DFT results

Q: What does r2SCAN and r2SCAN+rVV10 give for WMoS4 (Cmm2) (remark: signs depend on the cell's orientation)?
A: The electronic contribution to the Pockels coefficient r13 is -0.30 pm/V, the electronic contribution to the Pockels coefficient r51 is -0.30 pm/V, the electronic contribution to the Pockels coefficient r33 is 0.20 pm/V, the electronic contribution to the Pockels coefficient r23 is 0.25 pm/V and the electronic contribution to the Pockels coefficient r42 is 0.10 pm/V.

Task: estimate the r²SCAN result for ScAlCO (P6_3mc, no. 186) (remark: signs depend on the cell's orientation).
Answer: electronic contribution to the Pockels coefficient r33 3.61 pm/V, electronic contribution to the Pockels coefficient r51 -1.49 pm/V and electronic contribution to the Pockels coefficient r13 -1.09 pm/V

Q: What does r2SCAN and r2SCAN+rVV10 give for Ag2SiSe3 (Cmc2_1, no. 36) (remark: signs depend on the cell's orientation)?
A: The electronic contribution to the Pockels coefficient r51 is 2.02 pm/V, the electronic contribution to the Pockels coefficient r13 is 2.28 pm/V, the electronic contribution to the Pockels coefficient r33 is -1.72 pm/V, the electronic contribution to the Pockels coefficient r23 is 1.83 pm/V and the electronic contribution to the Pockels coefficient r42 is 1.68 pm/V.

Q: What does r²SCAN give for SrB4O7 (Pmn2_1, no. 31) (remark: signs depend on the cell's orientation)?
A: The electronic contribution to the Pockels coefficient r13 is -0.39 pm/V, the electronic contribution to the Pockels coefficient r51 is -0.39 pm/V, the electronic contribution to the Pockels coefficient r23 is -0.27 pm/V, the electronic contribution to the Pockels coefficient r42 is -0.27 pm/V and the electronic contribution to the Pockels coefficient r33 is 0.69 pm/V.

Task: estimate the r²SCAN result for LaNb3O9 (C2, no. 5) (remark: signs depend on the cell's orientation).
Answer: electronic contribution to the Pockels coefficient r61 0.67 pm/V, electronic contribution to the Pockels coefficient r22 2.31 pm/V, electronic contribution to the Pockels coefficient r43 0.93 pm/V, electronic contribution to the Pockels coefficient r32 0.90 pm/V, electronic contribution to the Pockels coefficient r12 0.64 pm/V and electronic contribution to the Pockels coefficient r63 0.10 pm/V

Task: estimate the r²SCAN result for AgAlSiO4 (I-4, no. 82) (remark: signs depend on the cell's orientation).
Answer: electronic contribution to the Pockels coefficient r13 0.21 pm/V, electronic contribution to the Pockels coefficient r51 0.21 pm/V, electronic contribution to the Pockels coefficient r63 -0.02 pm/V and electronic contribution to the Pockels coefficient r41 -0.02 pm/V

Task: estimate the r²SCAN result for InAlP2 (P-4m2, no. 115) (remark: signs depend on the cell's orientation).
Answer: electronic contribution to the Pockels coefficient r51 1.82 pm/V and electronic contribution to the Pockels coefficient r13 1.85 pm/V

Task: estimate the r²SCAN result for Cu4HfSe4 (I-42m, no. 121) (remark: signs depend on the cell's orientation).
Answer: electronic contribution to the Pockels coefficient r63 2.84 pm/V and electronic contribution to the Pockels coefficient r41 2.82 pm/V

Task: estimate the r²SCAN result for Zn2InPN4 (Pmn2_1, no. 31) (remark: signs depend on the cell's orientation).
Answer: electronic contribution to the Pockels coefficient r33 -1.04 pm/V, electronic contribution to the Pockels coefficient r51 0.58 pm/V, electronic contribution to the Pockels coefficient r23 0.18 pm/V, electronic contribution to the Pockels coefficient r13 0.58 pm/V and electronic contribution to the Pockels coefficient r42 0.17 pm/V

Task: estimate the r²SCAN result for CsAs4F13 (I-4, no. 82) (remark: signs depend on the cell's orientation).
Answer: electronic contribution to the Pockels coefficient r63 -0.25 pm/V, electronic contribution to the Pockels coefficient r13 -0.46 pm/V, electronic contribution to the Pockels coefficient r51 -0.44 pm/V and electronic contribution to the Pockels coefficient r41 -0.25 pm/V

Q: What does r²SCAN give for AgPtPS2 (Cmc2_1, no. 36) (remark: signs depend on the cell's orientation)?
A: The electronic contribution to the Pockels coefficient r42 is -3.24 pm/V, the electronic contribution to the Pockels coefficient r23 is -3.57 pm/V, the electronic contribution to the Pockels coefficient r33 is 1.08 pm/V, the electronic contribution to the Pockels coefficient r51 is 0.13 pm/V and the electronic contribution to the Pockels coefficient r13 is 0.12 pm/V.

Q: What does r²SCAN give for CuAlGeS4 (I-4, no. 82) (remark: signs depend on the cell's orientation)?
A: The electronic contribution to the Pockels coefficient r41 is 2.00 pm/V, the electronic contribution to the Pockels coefficient r63 is 2.13 pm/V, the electronic contribution to the Pockels coefficient r51 is -1.80 pm/V and the electronic contribution to the Pockels coefficient r13 is -1.92 pm/V.

Task: estimate the r²SCAN result for Sr2Si5N8 (Pmn2_1, no. 31) (remark: signs depend on the cell's orientation).
Answer: electronic contribution to the Pockels coefficient r23 0.19 pm/V, electronic contribution to the Pockels coefficient r13 0.39 pm/V, electronic contribution to the Pockels coefficient r33 -0.02 pm/V, electronic contribution to the Pockels coefficient r42 0.20 pm/V and electronic contribution to the Pockels coefficient r51 0.39 pm/V

Q: What does r2SCAN and r2SCAN+rVV10 give for MgGa2Te3Se (P1, no. 1) (remark: signs depend on the cell's orientation)?
A: The electronic contribution to the Pockels coefficient r41 is 4.25 pm/V, the electronic contribution to the Pockels coefficient r52 is 4.18 pm/V, the electronic contribution to the Pockels coefficient r63 is 4.44 pm/V, the electronic contribution to the Pockels coefficient r23 is 1.18 pm/V, the electronic contribution to the Pockels coefficient r51 is -1.04 pm/V and the electronic contribution to the Pockels coefficient r13 is -1.14 pm/V.

Q: What does r²SCAN give for alpha-cristobalite GeO2 (P41212) (remark: signs depend on the cell's orientation)?
A: The electronic contribution to the Pockels coefficient r41 is 0.00 pm/V.

Q: What does r2SCAN and r2SCAN+rVV10 give for InGeAsS (P3m1, no. 156) (remark: signs depend on the cell's orientation)?
A: The electronic contribution to the Pockels coefficient r33 is -4.50 pm/V, the electronic contribution to the Pockels coefficient r51 is -2.46 pm/V, the electronic contribution to the Pockels coefficient r13 is -1.95 pm/V and the electronic contribution to the Pockels coefficient r22 is -1.92 pm/V.

Task: estimate the r²SCAN result for BiTeO4 (C2, no. 5) (remark: signs depend on the cell's orientation).
Answer: electronic contribution to the Pockels coefficient r61 -0.30 pm/V, electronic contribution to the Pockels coefficient r22 -0.22 pm/V, electronic contribution to the Pockels coefficient r32 -0.15 pm/V, electronic contribution to the Pockels coefficient r12 -0.27 pm/V, electronic contribution to the Pockels coefficient r41 0.16 pm/V and electronic contribution to the Pockels coefficient r43 -0.15 pm/V

Q: What does r²SCAN give for La2SeSF2 (P4mm) (remark: signs depend on the cell's orientation)?
A: The electronic contribution to the Pockels coefficient r13 is -0.26 pm/V, the electronic contribution to the Pockels coefficient r33 is 0.08 pm/V and the electronic contribution to the Pockels coefficient r51 is -0.33 pm/V.

Task: estimate the r²SCAN result for Cs2Al2Si3O10 (Fdd2, no. 43) (remark: signs depend on the cell's orientation).
Answer: electronic contribution to the Pockels coefficient r33 0.06 pm/V, electronic contribution to the Pockels coefficient r23 0.10 pm/V, electronic contribution to the Pockels coefficient r13 -0.12 pm/V, electronic contribution to the Pockels coefficient r42 0.09 pm/V and electronic contribution to the Pockels coefficient r51 -0.12 pm/V

Q: What does r²SCAN give for SrTi2O5 (C2) (remark: signs depend on the cell's orientation)?
A: The electronic contribution to the Pockels coefficient r22 is 1.83 pm/V, the electronic contribution to the Pockels coefficient r43 is 0.36 pm/V, the electronic contribution to the Pockels coefficient r32 is 0.40 pm/V, the electronic contribution to the Pockels coefficient r12 is 0.41 pm/V, the electronic contribution to the Pockels coefficient r63 is 0.01 pm/V and the electronic contribution to the Pockels coefficient r61 is 0.38 pm/V.

Q: What does r2SCAN and r2SCAN+rVV10 give for MgGa2Te4 (I-4, no. 82) (remark: signs depend on the cell's orientation)?
A: The electronic contribution to the Pockels coefficient r41 is -4.61 pm/V, the electronic contribution to the Pockels coefficient r63 is -4.85 pm/V, the electronic contribution to the Pockels coefficient r13 is 1.25 pm/V and the electronic contribution to the Pockels coefficient r51 is 1.18 pm/V.

Task: estimate the r²SCAN result for BiMg2GaO6 (R3, no. 146) (remark: signs depend on the cell's orientation).
Answer: electronic contribution to the Pockels coefficient r13 -0.23 pm/V, electronic contribution to the Pockels coefficient r11 -1.07 pm/V, electronic contribution to the Pockels coefficient r22 1.23 pm/V, electronic contribution to the Pockels coefficient r33 -2.51 pm/V, electronic contribution to the Pockels coefficient r51 -0.23 pm/V and electronic contribution to the Pockels coefficient r41 0.00 pm/V

Task: estimate the r2SCAN and r2SCAN+rVV10 result for BaAg2SnSe3S (P1, no. 1) (remark: signs depend on the cell's orientation).
Answer: electronic contribution to the Pockels coefficient r43 1.49 pm/V, electronic contribution to the Pockels coefficient r11 -1.65 pm/V, electronic contribution to the Pockels coefficient r53 0.54 pm/V, electronic contribution to the Pockels coefficient r22 -0.88 pm/V, electronic contribution to the Pockels coefficient r32 1.32 pm/V and electronic contribution to the Pockels coefficient r23 -0.55 pm/V

Task: estimate the r2SCAN and r2SCAN+rVV10 result for SeS2 (C2, no. 5) (remark: signs depend on the cell's orientation).
Answer: electronic contribution to the Pockels coefficient r22 12.3 pm/V, electronic contribution to the Pockels coefficient r12 -8.17 pm/V, electronic contribution to the Pockels coefficient r61 -6.80 pm/V, electronic contribution to the Pockels coefficient r43 1.16 pm/V, electronic contribution to the Pockels coefficient r63 0.42 pm/V and electronic contribution to the Pockels coefficient r32 0.69 pm/V